Simulation summary

When an ordered monolayer of the phosphonic acid C10H6F17O3P (R-PO(OH)2 → RPO3* + H2, R = 1H,1H,2H,2H-perfluorodecyl) on bare Ta(110) surface is calculated with BEEF-vdW on rev-vdW-DF2 geometries (remark: this kind of calculation missed its lab check), the coverage Γ of lowest E per molecule (tested at 2.61, 3.26 and 3.72) is 3.26 molecules/nm². When an O atom (bonded to 2 Ga and 1 Zn; 3.55 Å from the defect) at interstitial H (charge -1; as a hydroxyl; nearest metals Zn at 2.3 Å, Ga at 2.4 Å, Ga at 2.5 Å, Ga at 2.7 Å and Ga at 2.8 Å) in amorphous Ga-Zn-O with Ga:Zn = 2:1 is calculated with r²SCAN (remark: such values missed their lab check; a learned potential made the glass; metals trap two of the electrons; includes a lasting rearrangement of the glass), the ¹⁷O quadrupolar coupling constant C_Q is 3.77 MHz and the η (EFG) is 0.29. When monoclinic (P21/c) HfO2 with Ba on 6.25% of the cation sites and W on 6.25% of the cation sites (stress-free, one quasi-random Hf28Ba2W2O64 cell) is calculated with HSE06 (remark: not checked against measurements), the calculated band gap (counting any defect levels) is 4.15 eV. We ran LAK on r²SCAN geometries on an H atom (neighbours Ga at 1.63 Å (which has 4 O), Zn at 1.91 Å (4 O); nearest O at 2.35 and 2.44 Å) at an O vacancy with one H 3.2 Å away (charge 0; as H on metal; the missing O was bonded to 2 Ga and 1 Zn; the metals nearest to the vacant site are Ga at 1.8 Å, In at 1.9 Å, Zn at 1.9 Å, Ga at 3.2 Å and Ga at 3.3 Å) in amorphous In-Ga-Zn-O (In:Ga:Zn = 2:1:1) (remark: a learned potential made the glass; this form is never the stable one in HSE06) and found that its s-orbital spin population in the atom's PAW sphere is 0.001 electrons. When Pca2₁ HfO2 with 6.25% La on cation sites, compensated by vacancies on 1.56% of O sites (εxx = εyy = +2% referred to the polar phase's (111) plane, this phase's own lowest-energy orientation, one SQS realization, Hf30La2O63) is calculated with r²SCAN+rVV10, the V/N_cation is 34.55 Å3 and the half the trace of the in-plane stress tensor (tensile positive) is 6.4 GPa. We ran HSE06 on a Ca–Al defect pair (Ca_Ga–Al_Ga) in gallium nitride (GaN) (charge 0, spin 1/2, about C1 symmetry, nucleus: N with 3 Ga at 1.96 to 1.98 Å and 1 Ca at 2.26 Å, with the most spin) and found that its isotropic hyperfine parameter A_iso of ¹⁴N is 28.0 MHz, its nitrogen-14 anisotropic hyperfine parameter (A∥ − a)/2 is 36.0 MHz, its ¹⁴N nuclear quadrupole coupling constant is 3.99 MHz, its quadrupole asymmetry parameter is 0.02, its atomic spin population (Voronoi partitioning) is 0.765 electrons and its s-orbital spin population in the atom's PAW sphere is 0.020 electrons. We ran r²SCAN+rVV10 on the reaction Ge-Se + HBr → Ge-Br + H-Se of one molecule with one Ge-Se bond in amorphous GeSe2 network (at one 2.51 Å bond picked as typical, with the attacked Ge bonded to 3 Se and 1 Ge, and the leaving Se to 3 Ge at angles of 105° and 111° to the bond, in the product) (remark: a learned potential made the glass) and found that its distance between the attacked Ge and the leaving Se is 3.74 Å, its Ge–Br distance (attacked atom to the molecule's Br) is 2.41 Å, its d(Br_molecule–H_transferred) is 2.30 Å and its internuclear distance r from the migrating H to the leaving-group Se is 1.49 Å. We ran HSE06 on a K dopant on a Ga site (K_Ga) in beta-gallium oxide [#12] (charge +2, spin 2, on the Ga site with 4 O at a mean 1.84 Å, about C1 symmetry, nucleus: O with 2 Ga at 1.85 to 1.87 Å and 1 K at 2.29 Å, 3.77 Å from the atom with the most spin) (remark: a lower, rearranged state exists; the ground state is unsure) and found that its ¹⁷O principal hyperfine coupling constant (smallest in magnitude) is 8.50 MHz, its intermediate-magnitude principal value of the ¹⁷O hyperfine tensor is 8.53 MHz, its largest-magnitude principal value of the ¹⁷O hyperfine tensor is -67.3 MHz and its core correction A1c to the ¹⁷O Fermi-contact hyperfine coupling is 21.5 MHz.